{"formula": "ordered TlO₃Br₀.₅Cl₀.₅", "sg": "R3m, #160", "xc": "BLYP", "atomic volume [Å³ per atom]": 20.7}
{"formula": "Ge₄Si₅C₃", "sg": "P3m1, #156", "xc": "GFN1-xTB (tight binding)", "density of electronic states g(E) within roughly 0.4 eV on either side of the Fermi level [states/eV per atom]": 0.134}
{"formula": "VMoS3Se", "sg": "P3m1", "xc": "PBEsol+DMFT", "maximum dynamically screened moment of a d shell in the paramagnetic state [μB]": 0.555, "highest instantaneous on-site magnetic moment of the d electrons [μB]": 1.834, "ratio of the quasiparticle effective mass to the band mass": 1.546}
{"formula": "lithium aluminum disulfide", "sg": "R3m, #160", "xc": "LDA", "hole effective mass (harmonic mean over directions) [m0]": 0.673}